Calculated properties

H2O2/NH3 oxidation of the Ge-H bond in the germanium cluster model GeH2(GeH3)-H, in water, 3 extra explicit H2O, preassociated etchant at 1 mol/L, concerted oxidation
functional: r2SCAN-D4/SMD//B3LYP-D4
remark: this method missed its lab check; B3LYP-D4 and ωB97M-V disagree, so the saddle may be misplaced; ωB97M-V's barriers for Ge and SiGe are far above those from measured etch rates
Gibbs energy barrier at 25 °C (largest rise from the reactants or any minimum reached first): 96.2 kJ/mol
log10 of the Eyring rate per bond in s⁻¹ (25 °C, 1 mol/L of preassociated etchant): -4.1

a-GaZnO (Ga:Zn = 1:5), O atom (neighbours Zn at 1.91 Å (which has 4 O), Zn at 1.92 Å (4 O), Zn at 1.99 Å (5 O), Zn at 2.05 Å (4 O)), no defects, quench #6, broadening = 1 eV, energy calibrated to expt. ZnO peak
functional: LAK with a full core hole on r2SCAN geometries
remark: not checked against measurements; a learned potential made the glass
peak cross-section of the O K-edge absorption (1st of 5 peaks): 0.90 Mb
peak cross-section of the O K-edge absorption (2nd of 5 peaks): 0.65 Mb
peak cross-section of the O K-edge absorption (3rd of 5 peaks): 0.63 Mb
peak cross-section of the O K-edge absorption (4th of 5 peaks): 0.45 Mb
peak cross-section of the O K-edge absorption (5th of 5 peaks): 0.49 Mb